First-principles data

1. SrRhGe3 [I4mm]: r2SCAN shear modulus of elasticity 41 GPa, tensile modulus 106 GPa
2. BiMgO3 [P2_1/c]: r2SCAN shear modulus of elasticity 65 GPa, tensile modulus 168 GPa
3. Mn12Ge4N3 [P4/m]: r2SCAN shear modulus of elasticity 48 GPa, tensile modulus 122 GPa
4. PmIrSi2 [Cmcm]: r2SCAN shear modulus of elasticity 52 GPa, tensile modulus 138 GPa
5. ThGe2 [Cmmm]: r²SCAN+rVV10 shear modulus of elasticity 56 GPa, tensile modulus 142 GPa
6. Pd5SnSe2 [I4/mmm]: r2SCAN shear modulus of elasticity 27 GPa, tensile modulus 66 GPa
7. CaHg3Sn [Pm-3m]: r2SCAN shear modulus of elasticity 7 GPa, tensile modulus 21 GPa
8. Y2Si3O3N4 [P21]: r2SCAN shear modulus of elasticity 98 GPa, tensile modulus 246 GPa
9. Ru3Rh13 [Amm2]: r2SCAN shear modulus of elasticity 176 GPa, tensile modulus 441 GPa
10. Hf5Sn2 [Cmcm]: r2SCAN shear modulus of elasticity 44 GPa, tensile modulus 116 GPa
11. ordered CuGa0.5Al0.5S2 [I-4]: r²SCAN+rVV10 shear modulus of elasticity 38 GPa, tensile modulus 101 GPa
12. Zr4NbTe4 [I4/m]: r2SCAN shear modulus of elasticity 25 GPa, tensile modulus 67 GPa
13. NaPbBi2 [Cmm2]: r2SCAN shear modulus of elasticity 10 GPa, tensile modulus 28 GPa
14. TlNiF6 [R-3]: r²SCAN+rVV10 shear modulus of elasticity 23 GPa, tensile modulus 60 GPa
15. HfTi2C3 [Immm]: PBEsol shear modulus of elasticity 183 GPa, tensile modulus 443 GPa
16. Li6Ni9(PO4)8 [P-1]: r²SCAN+U shear modulus of elasticity 43 GPa, tensile modulus 109 GPa
17. Al8GeO14 [Pmc21]: r2SCAN shear modulus of elasticity 74 GPa, tensile modulus 188 GPa
18. LiSiB [F-43m]: r²SCAN+rVV10 shear modulus of elasticity 145 GPa, tensile modulus 311 GPa
19. Sc4C2Cl5 [C2/m]: r²SCAN+rVV10 shear modulus of elasticity 27 GPa, tensile modulus 68 GPa
20. skutterudite Sn3Ir2Te3 [R-3]: r²SCAN+rVV10 shear modulus of elasticity 59 GPa, tensile modulus 147 GPa
21. HfPd5Ge [P4/mmm]: r2SCAN shear modulus of elasticity 68 GPa, tensile modulus 180 GPa
22. Ba7Sr8YO2(O2)15 [P1]: r2SCAN shear modulus of elasticity 35 GPa, tensile modulus 92 GPa
23. ZrFe5Si3 [Pnma]: r2SCAN shear modulus of elasticity 80 GPa, tensile modulus 204 GPa
24. ZrPd2P2 [P-3m1]: r2SCAN shear modulus of elasticity 57 GPa, tensile modulus 153 GPa
25. GaAlO2 [R-3m]: r2SCAN shear modulus of elasticity 133 GPa, tensile modulus 320 GPa
26. Cu7NiCr8O32 [P-1]: r²SCAN+U shear modulus of elasticity 42 GPa, tensile modulus 107 GPa
27. alpha-ZnP2O6: r²SCAN+rVV10 shear modulus of elasticity 49 GPa, tensile modulus 124 GPa
28. CaLaAuSi3 [P6/mmm]: r2SCAN shear modulus of elasticity 56 GPa, tensile modulus 138 GPa
29. Cd7P10 [Fdd2]: r2SCAN shear modulus of elasticity 31 GPa, tensile modulus 80 GPa
30. Mg3Au6In [P2_1/m]: r2SCAN shear modulus of elasticity 22 GPa, tensile modulus 62 GPa
31. Sr8HgBi5 [I-4]: LDA shear modulus of elasticity 15 GPa, tensile modulus 40 GPa
32. orthorhombic antiperovskite Ba3SiO: r²SCAN+rVV10 shear modulus of elasticity 23 GPa, tensile modulus 59 GPa